DFT results

Within HSE06+D3, ordered Bi2Se1.5S1.5 (space group R3m) is found to have a magnetic moment of 0.00 μB per atom.
Within r2SCAN, TmNi6Si4 (space group P-6m2) is found to have a bulk modulus of 190 GPa.